- individual Si adatom on the Ru(0001) slab with all fcc sites occupied by H atoms: r2SCAN+rVV10 (remark: not checked against measurements) adsorption energy from the free atom (negative if bound) -4.819 eV
- Pd adatom on Al(111): RPBE (remark: the same calculation in r2SCAN+rVV10 missed its lab check on metal adatoms) adsorption energy from the free atom (negative if bound) -3.712 eV
- a single Rh adatom on Pd(100): RPBE (remark: the same calculation in r2SCAN+rVV10 missed its lab check on metal adatoms; the slab's magnetism may be an artefact) adsorption energy from the free atom (negative if bound) -3.681 eV
- single Mn adatom on monolayer h-BN under 1.5% of biaxial tension: r2SCAN+rVV10 (remark: this method missed its lab check on metal adatoms) adsorption energy from the free atom (negative if bound) -0.164 eV
- single V adatom on clean AlN(101̄0): HSE06+D3(BJ)//r2SCAN+rVV10 (remark: the same calculation in r2SCAN+rVV10 missed its lab check on metal adatoms) adsorption energy from the free atom (negative if bound) -3.082 eV
- a single Al adatom on Ti(0001) under 3% of biaxial tension: RPBE (remark: the same calculation in r2SCAN+rVV10 missed its lab check on metal adatoms) adsorption energy from the free atom (negative if bound) -3.179 eV
- a single Ag adatom on Cu(111) under 3% of biaxial tension: PBEsol (remark: the same calculation in r2SCAN+rVV10 missed its lab check on metal adatoms) adsorption energy from the free atom (negative if bound) -2.600 eV
- a single Fe adatom on Rh(110): PBEsol (remark: the same calculation in r2SCAN+rVV10 missed its lab check on metal adatoms) adsorption energy from the free atom (negative if bound) -5.437 eV